At the r²SCAN level, RuCu$_{2}$Zn$_{5}$ (I4/mmm, no. 139) shows a ratio of the second-greatest to the greatest of the three principal plasma energies of 1, a share of sunlight that a flat surface absorbs of 39 %, a transmittance of daylight through a film 200 nm thick of 0.00 %, a plasmonic quality −ε1/ε2 at 555 nm of 0.00, a reflectance at 555 nm of 48 % and a contrast of the reflectance between polarisations at 555 nm of 17 points.
At the r²SCAN level, Sc$_{2}$SnSb (Cmcm, no. 63) shows a ratio of the second-greatest to the greatest of the three principal plasma energies of 0.65, a share of sunlight that a flat surface absorbs of 53 %, a transmittance of daylight through a film 200 nm thick of 0.00 %, a plasmonic quality −ε1/ε2 at 555 nm of 0.00, a reflectance at 555 nm of 44 % and a contrast of the reflectance between polarisations at 555 nm of 2 points.
According to r²SCAN, Ta$_{5}$W$_{2}$ (I4/mmm, no. 139) has a ratio of the second-greatest to the greatest of the three principal plasma energies of 1, a share of sunlight that a flat surface absorbs of 36 %, a transmittance of daylight through a film 10 nm thick of 26 %, a plasmonic quality −ε1/ε2 at 633 nm of 0.00, a reflectance at 633 nm of 48 % and a contrast of the reflectance between polarisations at 633 nm of 1 points.
At the r²SCAN level, NbCoB$_{2}$ (Pnma, no. 62) shows a ratio of the second-greatest to the greatest of the three principal plasma energies of 0.93, a share of sunlight that a flat surface absorbs of 43 %, a transmittance of daylight through a film 200 nm thick of 0.00 %, a plasmonic quality −ε1/ε2 at 555 nm of 0.00, a reflectance at 555 nm of 52 % and a contrast of the reflectance between polarisations at 555 nm of 6 points.
According to r²SCAN, Pt5InP (P4/mmm) has a ratio of the second-greatest to the greatest of the three principal plasma energies of 0.83, a share of sunlight that a flat surface absorbs of 41 %, a transmittance of daylight through a film 10 nm thick of 16 %, a plasmonic quality −ε1/ε2 at 633 nm of 0.00, a reflectance at 633 nm of 58 % and a contrast of the reflectance between polarisations at 633 nm of 1 points.
At the r²SCAN level, Sc$_{4}$SiS$_{2}$ (Cmcm, no. 63) shows a ratio of the second-greatest to the greatest of the three principal plasma energies of 0.89, a share of sunlight that a flat surface absorbs of 52 %, a transmittance of daylight through a film 10 nm thick of 36 %, a plasmonic quality −ε1/ε2 at 633 nm of 0.00, a reflectance at 633 nm of 39 % and a contrast of the reflectance between polarisations at 633 nm of 8 points.
According to r2SCAN+rVV10, Bi3In3Se8 (R-3m) has a ratio of the second-greatest to the greatest of the three principal plasma energies of 1, a share of sunlight that a flat surface absorbs of 65 %, a transmittance of daylight through a film 10 nm thick of 42 %, a plasmonic quality −ε1/ε2 at 633 nm of 0.00, a reflectance at 633 nm of 35 % and a contrast of the reflectance between polarisations at 633 nm of 0 points.
According to r²SCAN, Zr$_{2}$Zn (I4/mmm, no. 139) has a ratio of the second-greatest to the greatest of the three principal plasma energies of 1, a share of sunlight that a flat surface absorbs of 43 %, a transmittance of daylight through a film 10 nm thick of 20 %, a plasmonic quality −ε1/ε2 at 633 nm of 0.00, a reflectance at 633 nm of 56 % and a contrast of the reflectance between polarisations at 633 nm of 3 points.
According to r²SCAN, BaNi$_{2}$Cu$_{3}$ (Cmcm, no. 63) has a ratio of the second-greatest to the greatest of the three principal plasma energies of 0.88, a share of sunlight that a flat surface absorbs of 42 %, a transmittance of daylight through a film 200 nm thick of 0.00 %, a plasmonic quality −ε1/ε2 at 555 nm of 0.20, a reflectance at 555 nm of 55 % and a contrast of the reflectance between polarisations at 555 nm of 8 points.
At the r²SCAN level, HoCoSi$_{2}$ (Cmcm, no. 63) shows a ratio of the second-greatest to the greatest of the three principal plasma energies of 0.87, a share of sunlight that a flat surface absorbs of 46 %, a transmittance of daylight through a film 200 nm thick of 0.00 %, a plasmonic quality −ε1/ε2 at 555 nm of 0.00, a reflectance at 555 nm of 39 % and a contrast of the reflectance between polarisations at 555 nm of 6 points.
According to r2SCAN+rVV10, Ag$_{3}$BiTe$_{4}$ (C2/m, no. 12) has a ratio of the second-greatest to the greatest of the three principal plasma energies of 0.67, a share of sunlight that a flat surface absorbs of 42 %, a transmittance of daylight through a film 10 nm thick of 17 %, a plasmonic quality −ε1/ε2 at 633 nm of 0.00, a reflectance at 633 nm of 57 % and a contrast of the reflectance between polarisations at 633 nm of 12 points.
At the r²SCAN level, Tm3Sb (P42/n) shows a ratio of the second-greatest to the greatest of the three principal plasma energies of 0.60, a share of sunlight that a flat surface absorbs of 50 %, a transmittance of daylight through a film 10 nm thick of 37 %, a plasmonic quality −ε1/ε2 at 633 nm of 0.041, a reflectance at 633 nm of 49 % and a contrast of the reflectance between polarisations at 633 nm of 1 points.